Simulation summary

formula & space group & system & method & remark & formation energy from the elements [eV/atom] & lab value \\
\hline
La12PdAuIn4 & P-62m & - & r²SCAN+SOC & - & -0.5 & - \\
Ge5Si & P21 & - & BLYP & doubtful: it includes the strain energy of another functional's geometry & 0.3 & - \\
Na$_{4}$Zn$_{2}$TiSnS$_{2}$Se$_{6}$ & #8 & - & hybrid DFT (HSE06) & - & -1.0 & - \\
Cs2SnCl4I2 & I4/mmm & - & PET-OMAD-S (machine-learned potential) & - & -1.4 & - \\
Al$_{3}$Ga$_{2}$N$_{3}$As$_{2}$ & #5 & - & r²SCAN+D3(BJ) & doubtful: it includes the strain energy of another functional's geometry & -0.7 & - \\
BaAuZnGa2 & I-4m2 & - & PET-OMat-S (machine-learned potential) & - & -0.4 & - \\
La2AuSi2 & C2/m & - & r²SCAN-L & doubtful: it includes the strain energy of another functional's geometry & -0.8 & - \\
Ta2Al & I4/mcm & - & r²SCAN+SOC & - & -0.2 & Ta2Al (P42/mnm): formation enthalpy -34.2 kJ/mol (298 K, Knudsen effusion mass spectrometry) \\
MgHgGePbP$_{4}$ & #82 & - & hybrid DFT (HSE06) & - & -0.1 & - \\
SrNi$_{4}$In$_{2}$ & #140 & - & hybrid DFT (HSE06) & doubtful: it includes the strain energy of another functional's geometry & -0.2 & - \\
TlAsP$_{2}$Se$_{6}$ & #4 & - & DFT (PBEsol) & - & -0.1 & - \\
W$_{3}$Sn & #223 & - & RPA@r²SCAN & - & 0.3 & - \\
Hf6Te7Se5 & Pm & - & MACE-MPA-0 (machine-learned potential) & doubtful: it includes the strain energy of another functional's geometry & -1.1 & - \\
Ni$_{4}$In$_{2}$SnBi$_{5}$ & #111 & - & BEEF-vdW & doubtful: it includes the strain energy of another functional's geometry & 0.0 & - \\
TiSn4S5Se5 & Cm & sheet, 1 layer & PET-OMAD-S+D3(BJ) (machine-learned potential) & - & -0.5 & - \\
MnPt$_{2}$Al$_{4}$ & #166 & - & MACE-MPA-0 (machine-learned potential) & - & -0.8 & - \\